Calculated properties

At the PBEsol level, Si: the Si(001) surface with 3 Ge and 2 H added, and 1 Si removed, structure 663b38 shows an energy change from the start of 0.34 eV.